DD-PBE0 + transition-state theory with r²SCAN prefactors predicts that oxygen vacancy in amorphous indium–gallium–zinc oxide (In:Ga:Zn atomic ratio 2:3:1) (independent structural model 4 with 174 atoms) (remark: a learned potential made the glass; not checked against measurements; corrected for the glass's own relaxation) has a log10 D (cm²/s) at 100 °C, q = +2 of -17.1, a log10 D (cm²/s) at 200 °C, q = +2 of -13.6, a log10 D (cm²/s) at 300 °C, q = +2 of -11.3 and a log10 D (cm²/s) at 400 °C, q = +2 of -9.7. r²SCAN + transition-state theory gives H_i defect in amorphous In-Ga-Zn oxide, cation ratio In:Ga:Zn = 2:1:3 (mean across samples) (remark: a learned potential made the glass; the activation energy is too high, to judge by measurements) a log10 of the effective defect diffusivity in cm²/s at 100 °C, Fermi level at the conduction band minimum, including trapping at charge -1 of -18.3, a log10 of the effective defect diffusivity in cm²/s at 200 °C, Fermi level at the conduction band minimum, including trapping at charge -1 of -14.7, a log10 of the effective defect diffusivity in cm²/s at 300 °C, Fermi level at the conduction band minimum, including trapping at charge -1 of -12.4 and a log10 of the effective defect diffusivity in cm²/s at 400 °C, Fermi level at the conduction band minimum, including trapping at charge -1 of -10.8. HSE06 + transition-state theory with r²SCAN prefactors gives oxygen vacancy in amorphous In–Ga–O (In:Ga = 2:1) (independent structural model 6 with 180 atoms) (remark: a learned potential made the glass; not checked against measurements; corrected for the glass's own relaxation) a log10 D (cm²/s) at 100 °C, q = +2 of -22.6, a log10 D (cm²/s) at 200 °C, q = +2 of -18.1, a log10 D (cm²/s) at 300 °C, q = +2 of -15.2 and a log10 D (cm²/s) at 400 °C, q = +2 of -13.1. HSE06 (relaxed in HSE06) + transition-state theory with r²SCAN prefactors gives an O vacancy in amorphous In-Ga-Zn oxide (In:Ga:Zn = 1:4:1) (174-atom sample no. 2) (remark: a learned potential made the glass; not checked against measurements) a log10 D (cm²/s) at 100 °C, q = +2 of -17.3, a log10 D (cm²/s) at 200 °C, q = +2 of -14.0, a log10 D (cm²/s) at 300 °C, q = +2 of -11.9 and a log10 D (cm²/s) at 400 °C, q = +2 of -10.4. HSE06 (relaxed in HSE06) + transition-state theory with r²SCAN prefactors predicts that O-site vacancy in a low-density amorphous InGaZnO4 model (5.53 g/cm³) (independent structural model 6 with 168 atoms) (remark: a learned potential made the glass; not checked against measurements) has a log10 D (cm²/s) at 100 °C, q = +2 of -19.5, a log10 D (cm²/s) at 200 °C, q = +2 of -15.7, a log10 D (cm²/s) at 300 °C, q = +2 of -13.3 and a log10 D (cm²/s) at 400 °C, q = +2 of -11.6. HSE06 + transition-state theory with r²SCAN prefactors predicts that H_i defect in amorphous In-Ga-Zn oxide, cation ratio In:Ga:Zn = 3:2:1 (independent structural model 1 with 174 atoms) (remark: a learned potential made the glass; the activation energy is too high, to judge by measurements) has a log10 D (cm²/s) at 100 °C, q = +1 of -18.0, a log10 D (cm²/s) at 200 °C, q = +1 of -14.5, a log10 D (cm²/s) at 300 °C, q = +1 of -12.2 and a log10 D (cm²/s) at 400 °C, q = +1 of -10.6. HSE06 + transition-state theory with r²SCAN prefactors predicts that oxygen vacancy in amorphous Ga–Zn–O (Ga:Zn = 2:1) (independent structural model 6 with 168 atoms) (remark: a learned potential made the glass; not checked against measurements) has a log10 D (cm²/s) at 100 °C, q = +2 of -16.8, a log10 D (cm²/s) at 200 °C, q = +2 of -13.6, a log10 D (cm²/s) at 300 °C, q = +2 of -11.5 and a log10 D (cm²/s) at 400 °C, q = +2 of -10.0. HISS + transition-state theory with r²SCAN prefactors predicts that oxygen vacancy in amorphous indium–gallium–zinc oxide (In:Ga:Zn atomic ratio 1:3:2) (independent structural model 5 with 168 atoms) (remark: a learned potential made the glass; not checked against measurements) has a log10 D (cm²/s) at 100 °C, q = +2 of -23.6, a log10 D (cm²/s) at 200 °C, q = +2 of -18.9, a log10 D (cm²/s) at 300 °C, q = +2 of -15.7 and a log10 D (cm²/s) at 400 °C, q = +2 of -13.5. HSE06 (relaxed in HSE06) + transition-state theory with r²SCAN prefactors gives oxygen vacancy in amorphous indium–gallium–zinc oxide (In:Ga:Zn atomic ratio 5:1:3) (independent structural model 1 with 168 atoms) (remark: a learned potential made the glass; not checked against measurements; a lower path may be missing) a log10 D (cm²/s) at 100 °C, q = +2 of -19.1, a log10 D (cm²/s) at 200 °C, q = +2 of -15.7, a log10 D (cm²/s) at 300 °C, q = +2 of -13.4 and a log10 D (cm²/s) at 400 °C, q = +2 of -11.9. HISS + transition-state theory with r²SCAN prefactors predicts that oxygen vacancy in amorphous Ga–Zn–O (Ga:Zn = 5:1) (independent structural model 2 with 174 atoms) (remark: a learned potential made the glass; not checked against measurements) has a log10 of the effective defect diffusivity in cm²/s at 100 °C, Fermi level at the conduction band minimum, including trapping at charge 0 of -42.2, a log10 of the effective defect diffusivity in cm²/s at 200 °C, Fermi level at the conduction band minimum, including trapping at charge 0 of -33.3, a log10 of the effective defect diffusivity in cm²/s at 300 °C, Fermi level at the conduction band minimum, including trapping at charge 0 of -27.5 and a log10 of the effective defect diffusivity in cm²/s at 400 °C, Fermi level at the conduction band minimum, including trapping at charge 0 of -23.4. HSE06 (relaxed in HSE06) + transition-state theory with r²SCAN prefactors predicts that H_i in a-Ga-Zn-O (Ga:Zn = 1:2) (mean across samples) (remark: a learned potential made the glass; the activation energy is too high, to judge by measurements) has a log10 D (cm²/s) at 100 °C, q = +1 of -19.4, a log10 D (cm²/s) at 200 °C, q = +1 of -15.6, a log10 D (cm²/s) at 300 °C, q = +1 of -13.1 and a log10 D (cm²/s) at 400 °C, q = +1 of -11.4. r²SCAN + transition-state theory gives H_i defect in amorphous In-Ga-Zn oxide, cation ratio In:Ga:Zn = 1:2:1 (independent structural model 5 with 171 atoms) (remark: a learned potential made the glass; the activation energy is too high, to judge by measurements) a log10 of the effective defect diffusivity in cm²/s at 100 °C, Fermi level at the conduction band minimum, including trapping at charge -1 of -16.0, a log10 of the effective defect diffusivity in cm²/s at 200 °C, Fermi level at the conduction band minimum, including trapping at charge -1 of -13.0, a log10 of the effective defect diffusivity in cm²/s at 300 °C, Fermi level at the conduction band minimum, including trapping at charge -1 of -11.0 and a log10 of the effective defect diffusivity in cm²/s at 400 °C, Fermi level at the conduction band minimum, including trapping at charge -1 of -9.7.